DFT results

Q: What does r2SCAN+SOC give for Cs₃NaZn₂F₈ (P3̄m1)?
A: The valence spin splitting is 0.00 meV, the valence spin splitting coefficient α is 0.00 eV Å, the conduction spin splitting is 0.00 meV and the conduction spin splitting coefficient α is 0.00 eV Å.

Q: What does DFT-r2SCAN give for VWPt₁₄ (P4/mmm)?
A: The states at the Fermi level is 0.95 per eV per atom.

Task: estimate the r2SCAN+rVV10 result for SrInSnH (P3m1).
Answer: electron density of states mass 1.2 m_e, effective density of conduction states at 300 K 3.3e+19 per cm³, distance to the next conduction band 0.72 eV, hole mass 0.18 m_e, hole density of states mass 0.34 m_e and effective density of valence states at 300 K 4.9e+18 per cm³

Q: What does DFT-r2SCAN give for Tl₂ThF₆ (P6̄2m)?
A: The nearest neighbours (Th–F) is 2.29 Å and the nearest neighbours (Tl–F) is 2.76 Å.